DFT results

* monoclinic Hf$_{3}$TiP$_{4}$ (space group P2/c): r2SCAN density of states N(E) averaged over approximately E$_{F}$ ± 0.4 eV 0.485 states/eV per atom, energy relative to the P$\bar{6}$m2 phase 79.59 meV per atom
* orthorhombic NbVN$_{2}$ (space group Pmm2), +1.5% [010] uniaxial strain: TPSS density of states N(E) averaged over approximately E$_{F}$ ± 0.2 eV 0.127 states/eV per atom
* cubic Rb$_{2}$LiAlH$_{6}$ (space group Fm$\bar{3}$m): r2SCAN v$_{t}$ (polycrystal) 2.703 km s⁻¹, Debye characteristic temperature from elastic data 377.9 K
* trigonal Au$_{7}$Zn$_{2}$ (space group P$\bar{3}$1m), with the lattice vectors of Au$_{7}$Ni$_{2}$: HSE06 density of states N(E) averaged over approximately E$_{F}$ ± 0.2 eV 0.252 states/eV per atom
* rhombohedral LiYbTe$_{2}$ (space group R$\bar{3}$m): PBEsol (remark: 4f levels left out) directionally averaged hole effective mass (harmonic mean) 0.337 m₀, G$_{VRH}$ 23.82 GPa, polycrystalline Young's modulus (Hill) 58.96 GPa, C$_{11}$ 78.73 GPa, C$_{12}$ 20.87 GPa
* trigonal TlPbSbBr$_{6}$ (space group P312): PET-OMAD-S (machine-learned potential) G$_{VRH}$ 3.67 GPa, polycrystalline Young's modulus (Hill) 10.14 GPa, C$_{11}$ 23.31 GPa, C$_{12}$ 16.60 GPa, C$_{13}$ 11.16 GPa, C$_{33}$ 13.51 GPa
* rhombohedral Hf$_{2}$Zr$_{5}$C$_{3}$N$_{4}$ (space group R3m): r2SCAN density of states N(E) averaged over approximately E$_{F}$ ± 0.4 eV 0.233 states/eV per atom
* PbBi2Te2Se2 (space group P2/m), +3% uniaxial strain along [100]: rev-vdW-DF2 (remark: doubtful: the gap is so narrow that the bands may be inverted) directionally averaged hole effective mass (harmonic mean) 0.139 m₀
* tetragonal TaTi$_{2}$Mo$_{13}$ (space group P4/mmm): OFR2 (remark: doubtful) density of states N(E) averaged over approximately E$_{F}$ ± 0.4 eV 0.595 states/eV per atom
* monoclinic Sc$_{6}$ZrTiO$_{2}$ (space group Cm), with the lattice vectors of Sc$_{6}$HfZrO$_{2}$: HSE06 density of states N(E) averaged over approximately E$_{F}$ ± 0.2 eV 0.697 states/eV per atom
* cubic CrSn (space group P2$_{1}$3): PBEsol (remark: not the ground state) calculated energy gap 0.00 eV
* tetragonal NiZrGeAs (space group P4/nmm), +2.25% shear deformation between [110] and [001]: TM density of states N(E) averaged over approximately E$_{F}$ ± 0.2 eV 0.674 states/eV per atom, spin polarisation of the electronic states near the Fermi level -37.28 %, largest local magnetic moment (spin contribution) 0.198 Bohr magnetons
* Pb3SnCd2Te6 (space group P3m1): PET-OMat-S (machine-learned potential) formation energy from the elements -0.35 eV atom⁻¹
* tetragonal Co$_{2}$RuNi$_{2}$Al$_{5}$ (space group P4mm), -3% [001] uniaxial strain: PBEsol average lateral strain 0.878 %
* orthorhombic AuIn (space group Pnma): PBEsol+D3(BJ) density of states N(E) averaged over approximately E$_{F}$ ± 0.2 eV 0.279 states/eV per atom
* tetragonal NbRh$_{8}$ (space group I4/mmm): OFR2 mean atomic volume 13.9 Å^3/atom
* orthorhombic CsRbAgBi (space group Ama2): MS0 mean atomic volume 42.9 Å^3/atom
* rhombohedral Li$_{4}$NCl (space group R$\bar{3}$m), (10$\bar{1}$0) in-plane biaxial strain of -1.5%: PBEsol calculated lowest direct bandgap 1.990 eV
* HfCo2Ni2Al3 (space group P-4m2): r2SCAN calculated energy gap 0.00 eV
* tetragonal Pt$_{3}$AuPd$_{2}$Cu$_{6}$ (space group I4mm), (100) in-plane biaxial strain of -1.5%: EAM (force field) mean atomic volume 13.1 Å^3/atom
* tetragonal ZnGa$_{2}$GeN$_{4}$ (space group I$\bar{4}$2m): PET-OMat-S (machine-learned potential) formation energy from the elements -0.38 eV atom⁻¹
* trigonal CsZnBiBr$_{6}$ (space group P$\bar{3}$1c): PBEsol+D3(BJ) (remark: doubtful: it includes the strain energy of another functional's geometry) formation energy from the elements -1.39 eV atom⁻¹
* trigonal ZrPt$_{4}$S$_{7}$Se$_{3}$ (space group P3m1): PET-OMat-S (machine-learned potential) (remark: doubtful: it includes the strain energy of another functional's geometry) formation energy from the elements -0.58 eV atom⁻¹
* monoclinic Ni$_{3}$Sn$_{4}$ (space group C2/m), -2.4% [100] uniaxial strain: r2SCAN E$_{strained}$ − E$_{unstrained}$ 5.251 meV per atom, uniaxial stress (+ tensile, − compressive) -3.920 GPa